Computed values

## CdSeO3 (Pnma)
r²SCAN results
rigidity modulus: 32.2 GPa
E: 85.7 GPa
Poisson's ratio (μ): 0.33
density: 5.84 g/cm³
bulk modulus: 82.3 GPa
universal anisotropy: 0.60

## Hf$_{2}$InN (R3m, No. 160)
r²SCAN results
rigidity modulus: 98.3 GPa
E: 243 GPa
Poisson's ratio (μ): 0.24
density: 12 g/cm³
bulk modulus: 154 GPa
universal anisotropy: 0.10

## Sr$_{2}$Zn$_{4}$InAl$_{3}$ (P$\bar{4}$m2, No. 115)
r²SCAN results
rigidity modulus: 34.5 GPa
E: 86.2 GPa
Poisson's ratio (μ): 0.25
density: 4.90 g/cm³
bulk modulus: 56.9 GPa
universal anisotropy: 0.18

## PtAuGa$_{2}$ (C2/m, No. 12)
r²SCAN results
rigidity modulus: 23.2 GPa
E: 65.6 GPa
Poisson's ratio (μ): 0.41
density: 12.3 g/cm³
bulk modulus: 117 GPa
universal anisotropy: 16